DFT results

gaseous Pb(OEt)2
functional: PBE0-D3(BJ)
shortest Pb-O distance, centre to ligand: 2.068 Å
longest Pb-O bond length, centre to ligand: 2.091 Å
intrinsic atomic orbital charge on the central Pb: 0.96 e
QTAIM atomic charge q(Pb) at the central atom: 1.24 e

gaseous Pb(OH)4⁻, doublet, anion of: tetrahydroxolead
functional: ωB97X-D3(BJ)
length of the shortest bond between central Pb and ligand O: 2.139 Å
maximum centre-to-ligand Pb–O distance: 2.222 Å
smallest O–Pb–O valence angle: 90 degrees
maximum O-Pb-O angle: 169 degrees

gaseous Pb(OH)2
functional: PBE0-D3(BJ)
shortest Pb-O distance, centre to ligand: 2.069 Å
longest Pb-O bond length, centre to ligand: 2.091 Å
intrinsic atomic orbital charge on the central Pb: 1.00 e
QTAIM atomic charge q(Pb) at the central atom: 1.24 e

gaseous [Pb(OiPr)2]2
functional: PBE0-D3(BJ)
shortest Pb-O distance, centre to ligand: 2.101 Å
longest Pb-O bond length, centre to ligand: 2.286 Å
intrinsic atomic orbital charge on the central Pb: 0.95 e
QTAIM atomic charge q(Pb) at the central atom: 1.30 e
intramolecular distance between the two central atoms: 3.664 Å